## LuInC3N6 (R3)
r2SCAN+SOC results
formation energy: -0.45 eV/atom

## SrAuO2 (C2/m, no. 12)
rVV10 results
formation energy: -1.74 eV/atom

## TiIr (Cmcm)
AM05 results
remark: doubtful: it includes the strain energy of another functional's geometry
formation energy: -0.84 eV/atom

## Sc2ZrPt3 (Immm, no. 71)
DFT-PBEsol results
formation energy: -1.14 eV/atom

## BaSrFe2O6 (Fm-3m, no. 225)
DFT-PBEsol results
formation energy: -2.06 eV/atom

## Zn3SeTe2 (P3m1, no. 156)
DFT-HSE06 results
remark: doubtful: it includes the strain energy of another functional's geometry
formation energy: -0.67 eV/atom

## MgZn2SeTe2 (P3m1, no. 156)
DFT-r2SCAN results
formation energy: -0.78 eV/atom

## MgCdS2 (I4_1/amd, no. 141)
DFT-HSE06 results
remark: doubtful: it includes the strain energy of another functional's geometry
formation energy: -1.07 eV/atom

## cobalt sulfoantimonide (CoSbS) (Pca2_1, no. 29)
DFT-PBEsol results
formation energy: -0.45 eV/atom

## ScCuOTe (P4/nmm, no. 129)
LAK results
remark: doubtful: it includes the strain energy of another functional's geometry
formation energy: -1.80 eV/atom

## SrRu2GeP (I4mm, no. 107)
optB88-vdW results
formation energy: -0.74 eV/atom

## In5B2PSb6 (R3m, no. 160)
DFT-r2SCAN results
formation energy: 0.10 eV/atom